First-principles data

DFT-PBEsol predicts that Sn2HfSiO8 (space group Cmm2, #35) (on the lattice of Sn2GeSiO8) has an average nearest-neighbor distance ⟨d_NN⟩ of 1.866 Å and a mean bond length between the Hf site and its 6 nearest neighbours of 2.025 Å.

DFT (LDA) predicts that Rb3TaO8 (space group I-42m) (+2.4% uniaxial strain along [100], other dimensions held) has an average nearest-neighbor distance ⟨d_NN⟩ of 1.838 Å, a shortest Rb nearest-neighbour distance of 2.719 Å and a longest Rb bond length in the first coordination shell of 3.277 Å.